First-principles data

formula & symmetry & system & theory & remark & result \\
\hline
tetragonal GaIr$_6$Ru & P4/mmm, no. 123 & substitutional Hg on the Ga site (Hg$_{Ga}$), substituted fraction x = 1/4 & PBEsol & - & density of states N(E) averaged over approximately E$_F$ ± 0.4 eV 0.750 states/eV per atom \\
orthorhombic PdIrSi$_2$ & Pmc2$_1$, no. 26 & - & MACE-MPA-0 (machine-learned potential) & without LO-TO splitting & highest-frequency Γ mode without LO–TO splitting 374 cm^-1 \\